DFT results

Compound  Symmetry  Functional  Remark  E_mix (ref. PdTe and PtTe, both P63/mmc) [meV atom⁻¹]
Pd3PtTe4  C2/m  LDA  doubtful: it includes the strain energy of another functional's geometry  -4.236